At the DD-RSH-CAM level, K(i) in ordered Ga0.25Al0.75P (P-43m, no. 215) (ordered phase of the alloy) shows a nearest-neighbour K–Al distance, charge state +1 of 2.64 Å.